DFT results

Na3B3O5(OH)2 (Pnma), at 300 K by DFT-r2SCAN => phononic part of the thermal conductivity for heat flow along the crystallographic a axis 2.6 W/(m K), κL,b 2.4 W/(m K), c-axis phonon thermal conductivity kph 1.6 W/(m K)
Li₂Ti₆O₁₃ (C2/m) by DFT-r2SCAN => rms displacement u_rms of Li along [100] at T = 298 K 0.087 Å, rms vibrational amplitude of Li in the b direction at 298 K 0.196 Å, 298 K rms displacement ⟨u_c²⟩^(1/2) of lithium atoms 0.147 Å, rms displacement u_rms of Ti along [100] at T = 298 K 0.068 Å, rms vibrational amplitude of Ti in the b direction at 298 K 0.068 Å, 298 K rms displacement ⟨u_c²⟩^(1/2) of titanium atoms 0.067 Å